Computed values

Crystal  Space group  Theory  Magnitude of m_s(Mn) with SOC [μB]
Mn2CaFr3F9  P-3m1, no. 164  r2SCAN+U  4.31